Simulation summary

r2SCAN run on amorphous InGaZnO4 of low density (4.75 g/cm³), O atom (bonded to 1 In, 1 Ga and 2 Zn; 3.20 Å from the defect) at an O vacancy (charge 0; the missing O was bonded to 1 In, 1 Ga and 2 Zn; nearest metals Zn at 2.1 Å, Ga at 2.2 Å, In at 2.3 Å, Zn at 2.4 Å and Zn at 3.0 Å) (remark: such values missed their lab check; a learned potential made the glass) finished: C_Q (e²qQ/h) of ¹⁷O = 3.64 MHz, EFG asymmetry parameter η = 0.14